{"compound": "m-HfO₂", "system": "Ni at an interstitial site, charge +3, spin 1/2, about C1 symmetry, nucleus: O with 1 Ni at 1.83 Å and 3 Hf at 2.19 to 2.28 Å, 1.83 Å from the atom with the most spin", "method": "HSE06", "¹⁷O isotropic hyperfine coupling constant [MHz]": -3.85, "¹⁷O anisotropic HFCC A_aniso (A∥ = A_iso + 2A_aniso) [MHz]": 3.28, "¹⁷O C_Q [MHz]": -6.26, "EFG asymmetry parameter η": 0.52, "net spin within the atom's Voronoi cell [electrons]": -0.029, "N_p↑ − N_p↓ in the atom's PAW sphere [electrons]": -0.027}
{"compound": "amorphous In-Ga-Zn-O (In:Ga:Zn = 1:2:1)", "system": "O atom (bonded to 2 In and 1 Ga at 1.82 to 2.16 Å), defect-free, melt-quenched sample 1", "method": "r2SCAN", "remark": "such values missed their lab check; a learned potential made the glass", "C_Q(¹⁷O) [MHz]": 4.65, "EFG asymmetry parameter η": 0.43}
{"compound": "Ru(EtCp)(dmpd) adsorbed on Ru(10-15)", "system": "dmpd: 2,4-dimethylpentadienyl", "method": "optB88-vdW//rev-vdW-DF2", "remark": "the same calculation in rev-vdW-DF2 missed its lab check on binding energies", "Gibbs adsorption energy within the harmonic approximation at 200 °C and 10 Pa [eV]": -2.87, "Gibbs adsorption energy within the harmonic approximation at 300 °C and 10 Pa [eV]": -2.59, "Gibbs adsorption energy within the harmonic approximation at 400 °C and 10 Pa [eV]": -2.31}
{"compound": "gaseous SO2Cl2", "system": "name: sulfuryl chloride", "method": "ωB97M-V//ωB97X-D3(BJ)", "E(cation//cation) − E(cation//neutral) [eV]": -0.45, "energy change of the anion on relaxation from the neutral geometry [eV]": -1.84}
{"compound": "amorphous In-Ga-Zn-O (In:Ga:Zn = 1:3:2)", "system": "Ga atom (bonded to 4 O; 3.62 Å from the defect) at interstitial H (charge +1; as a hydroxyl; nearest metals Ga at 2.5 Å, Ga at 2.6 Å, In at 2.9 Å, In at 3.3 Å and Zn at 3.5 Å)", "method": "r2SCAN", "remark": "not checked against measurements; a learned potential made the glass; without the cell's charged background, about 0.2 eV higher per unit of positive charge; with the core hole its sign may differ", "Ga 1s binding energy shift without final-state effects, relative to the Ga average in the defect-free film [eV]": 0.16, "initial-state Ga 1s core-level binding energy shift relative to the same atom in the defect-free structure [eV]": 0.00}
{"compound": "amorphous GaZnO_x (Ga/Zn = 1/1)", "system": "H atom (neighbours Ga at 1.64 Å (which has 3 O), Zn at 1.96 Å (3 O); nearest O at 2.82 and 2.84 Å) at an O vacancy holding one H (charge 0; as H on metal; the missing O was bonded to 2 Ga and 1 Zn; nearest metals Ga at 1.8 Å, Zn at 2.0 Å, Ga at 2.9 Å, Zn at 3.0 Å and Zn at 3.1 Å)", "method": "LAK on r2SCAN geometries", "remark": "not checked against measurements; a learned potential made the glass; this form is never the stable one in HSE06", "Fermi contact term of the ¹H hyperfine interaction [MHz]": 19.7, "smallest-magnitude eigenvalue of the ¹H hyperfine matrix [MHz]": 16.0, "principal ¹H hyperfine coupling constant of intermediate magnitude [MHz]": 16.1, "¹H A-tensor principal value (largest by absolute value) [MHz]": 26.9}
{"compound": "one Hf atom on free-standing monolayer 1H-MoS2 with one S vacancy in the upper face", "method": "HSE06+rVV10 on r2SCAN+rVV10 geometries", "remark": "not checked against measurements; from below, a trap on the path costs more to leave", "penetration barrier from above, relative to the landing site [eV]": 5.31, "through-sheet diffusion barrier from below, starting at the landing site [eV]": 1.89}
{"compound": "W-substituted In₂O₃ (Ia-3, 6.25% of the In sublattice, dopant concentration 1.9×10²¹ cm⁻³)", "system": "charge-neutral periodic doping, site bonded to 6 oxygen atoms, cell fixed to the undoped r2SCAN lattice, dopant site symmetry 2, no spin-orbit interaction", "method": "HSE06 on r2SCAN geometries", "remark": "not checked against measurements; another form is close in energy, and other methods may prefer it", "Fermi energy above the conduction band edge for jellium doping of the pure host to the same electron density [eV]": 1.774}
{"compound": "rutile SnO₂", "space_group": "P4₂/mnm", "system": "Ti on the Sn site, charge 0, atom: O with 1 Ti at 2.00 Å and 2 Sn at 2.08 Å, 2.0 Å from the defect", "method": "PBEsol ΔSCF on r2SCAN geometries", "remark": "such values missed their lab check", "O 1s BE shift vs. pristine crystal [eV]": -0.30}
{"compound": "clean Cu(111) surface", "system": "C atom (bonded to H and 2 C; one of 3 alike) of intact adsorbed pyridine, 1.14 nm⁻² coverage", "method": "r2SCAN ΔSCF on r2SCAN+rVV10 geometries", "remark": "its lab check passed, but had no case like this; a charge-transfer final state, so the main line may lie higher", "C 1s core-level binding energy (CLBE, Fermi-level reference, aligned to one measured peak) [eV]": 285.05}
{"compound": "Cr + Cr system (two neutral atoms in free space)", "system": "interaction energy as a fraction of the bare internuclear repulsion, lowest state identified", "method": "scalar-relativistic r2SCAN", "remark": "not checked against measurements", "screening function φ(1.1 Å)": 0.00336, "screening function φ(1.2 Å)": 0.00183, "screening function φ(1.3 Å)": 0.000896, "screening function φ(1.4 Å)": 0.000400, "screening function φ(1.5 Å)": 0.000152, "screening function φ(1.6 Å)": 2.37e-05}
{"compound": "amorphous In-Ga-Zn-O (In:Ga:Zn = 2:2:1)", "system": "O atom (bonded to 1 In and 3 Ga at 1.86 to 2.61 Å), defect-free, melt-quenched sample 6", "method": "r2SCAN with semicore states", "remark": "such values missed their lab check; a learned potential made the glass", "C_Q(¹⁷O) [MHz]": 4.58}
{"compound": "SiO₂ on biaxially strained Si₀.₇₅Ge₀.₂₅(110) (in-plane lattice constant of Si)", "system": "Si dangling bond (backed by three Si, a centre of the Pb family) near the interface, d_int = 0.8 Å (in Si₀.₇₅Ge₀.₂₅, from interface #2)", "method": "TASK", "remark": "one site in one model; one charge is only metastable; the same calculation in HSE06 failed its lab check on Si and SiC", "+1/0 trap level above the Si₀.₇₅Ge₀.₂₅ valence band edge [eV]": -0.26}
{"compound": "MoO(OH)(a) → MoO(a) + OH(a) at the Si-terminated MoSi₂(112) surface, tetragonal polymorph", "method": "optB88-vdW//rev-vdW-DF2", "remark": "this method puts whole depositions too far uphill", "Δ_rE for separately adsorbed species [eV]": -0.29}
{"compound": "LaRhAs", "space_group": "I4₁md", "system": "at the r2SCAN equilibrium geometry", "method": "r2SCAN+SOC + Boltzmann transport with a constant mean free path", "remark": "not checked against measurements", "relative resistivity change in a transverse magnetic field (orbital effect, averaged over three axes, B times mean free path of 100 T nm) [%]": 1.6, "relative resistivity change in a transverse magnetic field (orbital effect, averaged over three axes, B times mean free path of 1000 T nm) [%]": 43, "orbital magnetoresistance with field parallel to current (average of three axes, B times mean free path = 100 T nm) [%]": 0.41, "orbital magnetoresistance with field parallel to current (average of three axes, B times mean free path = 1000 T nm) [%]": 10}
{"compound": "wurtzite AlN alloyed with Ca and Zr at 25% and 25% of the cation sites, respectively", "system": "zero external stress, random alloy modelled by one Al₂₄Ca₁₂Zr₁₂N₄₈ SQS", "method": "PBEsol", "remark": "not checked against measurements", "a-axis lattice parameter [Å]": 3.434, "lattice constant c [Å]": 5.109}